Calculated properties

| compound | symmetry | theory | heat of formation [eV atom⁻¹] |
|---|---|---|---|
| Cs2MnF4 | I4/mmm | r2SCAN+rVV10 | -3.03 |